DFT results

| Crystal | Space group | Theory | Result |
|---|---|---|---|
| Zr6MnBi2 | P-62m, #189 | DFT-r2SCAN | bulk modulus 99 GPa |
| Y2Fe3CoGe4 | P-4m2, #115 | DFT-r2SCAN | net magnetic moment 0.96 μB per atom |
| Y3SnAs2 | P-3m1, #164 | DFT-r2SCAN | bulk modulus 72 GPa |
| BaNiInO4 | P2/m, #10 | r2SCAN+U | volume 18.3 Å³ per atom |
| Rb8Sr6Lu6SnTe7O42 | P-1, #2 | DFT-r2SCAN | bulk modulus 143 GPa |
| Ni2Pd3Cu2Au | P4mm | DFT-r2SCAN | net magnetic moment 0.00 μB per atom |
| BaLa3O3 | R3m | DFT-r2SCAN | density 6.51 g/cm³; energy above competing phases 156 meV/atom; cohesive energy 5.67 eV/atom; states at Fermi level 0.48 per eV per atom |
| CaTiP2O6 | P-1, #2 | r2SCAN+U | largest atomic moment 0.72 μB; magnetisation 0.00 T; lead of parallel spins over the best other order -2 meV per magnetic atom |